ZnGeN2 (space group I-42d), (110) surface, 6.4 Å film / HSEsol / theoretical minimum direct band gap 2.826 eV; vs experiment: bulk ZnGeN2 (orthorhombic, Pna21): band gap 3.3 eV
ordered ZrS1.5Se0.5 (space group No. 31), 2D slab, 4 monolayers / mBEEF / theoretical minimum direct band gap 1.205 eV
PtTlAsO6(11-20) (space group No. 149), 10.2-Å-thick slab / HSE06 / theoretical minimum direct band gap 1.594 eV
KNOF2(100) (space group No. 62), 13.8-Å-thick slab / N12 / theoretical minimum direct band gap 3.195 eV